Calculated properties

crystal  symmetry  case  method  remark  result
Pr2O3 (praseodymium sesquioxide)  P-3m1, no. 164  +1.5% uniaxial strain along [1-100]  DFT-PBEsol  -  mean transverse strain ε_trans -0.560 %
AlBN2  Pmm2  -  PBE0  -  calculated min. direct gap 4.979 eV
Pb2YKO6  I-42m, no. 121  -  MACE-MPA-0+D3(BJ) (machine-learned potential)  -  lowest optical phonon frequency at Γ (imaginary shown as negative) -198.2 cm-1
CrCd2P2O9  Cc, no. 9  -  PBE+U  -  calculated Eg sampled on the k-grid (possibly larger than the full-zone gap, set to 0 when less than 0.1 eV) 1.07 eV
TiSiO4  Cmmm  -  DFT-PBEsol  -  harmonic mean of the directional hole effective masses 1.832 m_e
D019 GaTi3  P63/mmc, no. 194  +0.75% biaxial strain in the (0001) plane  DFT (r2SCAN)  -  strain energy 1.401 meV atom⁻¹; mean in-plane stress σ∥ (positive = tensile) 1.852 GPa
In2Ga3AlN6  P3m1  -  SevenNet-0+D3(BJ) (machine-learned potential)  without LO-TO splitting  highest phonon wavenumber at q = 0 (without LO–TO splitting) 729 cm-1
Co4SiGe3  Pm  -  PET-OMat-S (machine-learned potential)  -  atomic volume 12.9 A^3/atom
PbZnTe2  I4/mcm  -  PET-MAD-S 1.6 (machine-learned potential)  -  lowest optical phonon frequency at Γ (imaginary shown as negative) -55.18 cm-1
Li4Ag3NaS4  P-43m, no. 215  -1% biaxial strain in the (001) plane  DFT (LDA)  -  strain energy 0.886 meV atom⁻¹; mean in-plane stress σ∥ (positive = tensile) -0.875 GPa
Cu2TlSe2  I4/mmm  -  TPSS  -  N(E) within ~0.2 eV of EF 0.470 states/eV per atom
Al2PtCo  Imm2, no. 44  -  MS2  doubtful: the average over energy may be far from the value at the Fermi level itself, and can even change the other way  N(E) within ~0.4 eV of EF 0.363 states/eV per atom
In2EuAs2  P63/mmc, no. 194  -  DFT (r2SCAN)  doubtful  N(E) within ~0.2 eV of EF 0.070 states/eV per atom; spin polarization ratio near the Fermi energy 92.27 %
Mg4SSe3  Pm, no. 6  -  SevenNet-0 (machine-learned potential)  -  atomic volume 26.0 A^3/atom
SnMgSb2  R3m, no. 160  -  DFT (LDA)  -  formation energy from the elements -0.06 eV per atom
WMo3S6Se2  P3m1  +1.5% biaxial strain in the (0001) plane  GFN1-xTB (tight binding)  doubtful: it relaxed to a cell whose proportions differ from the given one's by over 8%  strain energy 4.689 meV atom⁻¹; mean in-plane stress σ∥ (positive = tensile) 2.713 GPa